Computed values

fluorinated monoclinic HfO2(-111), with 18.3 F per nm², reaction HfCl4* → Hf vacancy + HfCl4(g) at a top Hf atom (originally bonded to 6 F; already out on the surface, 6.3 Å from its lattice site), in a rebuilt form of the surface, 1.31 nm² cell by rev-vdW-DF2//r2SCAN+rVV10 (remark: not checked against measurements; a state may be metastable; includes a rearrangement of the surface; the surface has many rebuilt forms, and lower ones may exist; the surface is metastable, as it has a lower form) => desorption energy of the etch product 1.50 eV
α-AlF3(01-12) with one extra AlF3 formula unit, reaction Al(dmae)2* + F* → AlF(dmae)2(g) (dmae = 2-dimethylaminoethoxide) at the added Al atom (originally bonded to 5 F), 1.92 nm² cell by ωB97M-V//r2SCAN+rVV10 (remark: not checked against measurements) => desorption energy of the etch product 4.04 eV